Computed values

DFT (PBE) run on Ta2NbW5C2N6 [I4mm] (remark: doubtful: it includes the strain energy of another functional's geometry) finished: mixing enthalpy with respect to P4mm TaNb3CN3 and P4mm TaW3CN3 = 2.433 meV/atom
revTPSS run on Ta2Nb5WC2N6 [I4mm] (remark: doubtful: it includes the strain energy of another functional's geometry) finished: mixing enthalpy with respect to P4mm TaNb3CN3 and P4mm TaW3CN3 = 22.71 meV/atom